Simulation summary

formula  symmetry  system  functional  remark  result  lab value
tetragonal CoFe$_2$Ni$_8$Pd  P4/mmm  -  PBE  -  magnetization M 1.07 Bohr magnetons per atom  -
HfTiO4  C2/m  +0.8% biaxial strain in the (001) plane  PBEsol  -  V/N 12.6 Å3/atom  -
GeSiO4  P21  -  PBE  -  ΔE$_f$ -2.20 eV/atom  -
CsBr  Pm-3m  on the lattice of TlBr  PBEsol  -  electron effective mass 0.44 m_e  -
rhombohedral EuPbS$_2$  R$\bar{3}$m  biaxially strained by -3% in the (0001) plane  PBE  -  magnetization M 1.75 Bohr magnetons per atom  -
orthorhombic O$_5$Ta$_2$  Cmmm  -2.4% uniaxial strain parallel to [001]  PET-OMat-S+D3(BJ) (machine-learned potential)  -  strain energy per atom 18.59 meV atom⁻¹; σ (uniaxial, tension positive) -17.86 GPa  -
trigonal ordered Ga$_{0.5}$Al$_{0.5}$As  P3m1  -  PET-MAD-S 1.6+D3(BJ) (machine-learned potential)  -  C44 32.42 GPa; ν$_H$ 0.258; empirical Vickers hardness estimate 6.076 GPa; polycrystalline longitudinal sound velocity 5.215 km/s; transverse elastic wave velocity in the polycrystal 2.977 km/s; θ$_D$^el 348.7 K  -
monoclinic I$_2$NbO  C2  -3% uniaxial strain parallel to [001]  r2SCAN+rVV10  -  V/N 26.7 Å3/atom  -
body-centered cubic Ta  -  -  PBE  -  bulk modulus B$_0$ 196 GPa  bulk modulus = 196.3 GPa
cubic Nb$_3$Sn  Pm$\bar{3}$m  -  revPBE  -  density of electronic states g(E) within roughly 0.2 eV on either side of the Fermi level 1.045 states/eV per atom  -
orthorhombic TiW$_2$  Fmmm  -  CHGNet 0.3.0 (machine-learned potential)  -  polycrystalline shear modulus in the Voigt-Reuss-Hill approximation 43.90 GPa; VRH Young's modulus 124.8 GPa; ν$_H$ 0.421; polycrystalline longitudinal sound velocity 4.772 km/s; transverse elastic wave velocity in the polycrystal 1.760 km/s; θ$_D$^el 234.9 K  -
rutile HfO$_2$  P4$_2$/mnm  +3% uniaxial strain parallel to [110]  HSE03  -  calculated minimum direct energy gap 5.151 eV  unstrained HfO2 (phase not stated): smallest direct gap = 5.9 eV
monoclinic O$_8$RhSr$_4$Ta  C2/m  -  PBE  -  calculated VBM–CBM gap 0.17 eV  -
GeSi2N4  R3m  -  PBE  without LO-TO splitting  maximum zone-center phonon frequency (no LO-TO splitting) 910 cm^-1  -
CuAu-ordered In$_{0.5}$Ga$_{0.5}$P  -  -  HSE06@PBE  -  calculated minimum direct energy gap 1.463 eV  In0.5Ga0.5P (alloy, F-43m): band gap = 1.92 eV (298 K, totally disordered alloy, near 1:1 Ga:In)
orthorhombic CoCrO$_4$  Pnma  -  PBEsol  doubtful: the cells may be in different spin or electronic states, so their differences needn't come from the stated change  cell parameter a 9.872 Å; unit-cell edge length b 5.559 Å; lattice constant c 4.524 Å; density 4.680 g cm⁻³  CoCrO4 (phase not stated): density = 4 g/cm³ (298 K)
rhombohedral ordered Pb$_3$P$_{0.5}$As$_{1.5}$  R$\bar{3}$m  biaxially strained by +1% in the (0001) plane  PBEsol  doubtful: the k-mesh, or the interpolation on it, may be too coarse  DOS at the Fermi level 0.153 states/eV per atom  -
tetragonal MgO$_2$Sn  P4/nmm  -  rev-vdW-DF2  -  electron effective mass 0.48 m_e  -
orthorhombic CoFe$_6$Mn  Pmm2  at p = 4 GPa  PBE  -  density of electronic states g(E) within roughly 0.2 eV on either side of the Fermi level 1.251 states/eV per atom  -
monoclinic NbO$_{10}$PTa$_2$  Pm  -  PBE  -  hole effective mass m$_h$* harmonically averaged over directions 1.952 m_e  -
PaN  P63/mmc  -  rev-vdW-DF2  doubtful  ⟨v$_F$⟩ 2.704 10⁵ m/s  -
OPb  -  2D sheet  PBE0@PBE  -  E$_{vac}$ − E$_{CBM}$ 1.54 eV  -
rhombohedral CaO$_8$PbPt$_3$  R3m  -  PBE  -  calculated minimum direct energy gap 0.705 eV  -
tetragonal ordered Ga$_{0.8}$Al$_{0.2}$N  I$\bar{4}$m2  -  PBE  -  density 5.411 g cm⁻³; mean nearest-neighbour (NN) spacing 1.950 Å; cell parameter a 3.198 Å; lattice constant c 22.56 Å; average nearest-neighbor distance at the 4-coordinate N site 1.957 Å  -